formula; symmetry; method; result
BaCoPaO5; C2/c, #15; r2SCAN+U shifted to the HSE06 gap; "index of refraction at 589 nm for light polarized 27° from the c-axis 2.01; b-axis refractive index at 589 nm 2.11; refractive index at 589 nm in a direction 49° from the a axis 2.12"
LaSe2F; C2/m; r2SCAN shifted to the HSE06 gap; "b-axis refractive index at 589 nm 2.55; refractive index at 589 nm normal to the bc plane 2.76; index of refraction along c at a wavelength of 589 nm 3.30"
BaZnMnTe3; Cmcm; r2SCAN+rVV10 shifted to the HSE06 gap; "index of refraction along a at a wavelength of 589 nm 3.12; b-axis refractive index at 589 nm 3.04; index of refraction along c at a wavelength of 589 nm 3.22"
LaP7; P21/c; r2SCAN shifted to the HSE06 gap; "refractive index at 589 nm in a direction 21° from the a axis 3.86; index of refraction at 589 nm for light polarized 19° from the c-axis 4.22; b-axis refractive index at 589 nm 4.25"
HgNp2Br8; C2/m; r2SCAN+rVV10 shifted to the HSE06 gap; "index of refraction at 589 nm for light polarized 43° from the c-axis 2.01; b-axis refractive index at 589 nm 2.23; refractive index at 589 nm in a direction 13° from the a axis 2.44"
Na8PbO6; R-3, #148; r2SCAN shifted to the HSE06 gap; "refractive index for 589 nm light polarised normal to the c axis 1.93; index of refraction along c at a wavelength of 589 nm 1.95"
NaCaTiTaO6; Pc; r2SCAN shifted to the HSE06 gap; "refractive index at 589 nm in a direction 3° from the a axis 2.20; refractive index at 589 nm nearly normal to the ab plane 2.22; b-axis refractive index at 589 nm 2.23"
Ra2FeNpO6; I4/mmm, #139; r2SCAN+U shifted to the HSE06 gap; "refractive index for 589 nm light polarised normal to the c axis 2.40; index of refraction along c at a wavelength of 589 nm 2.31"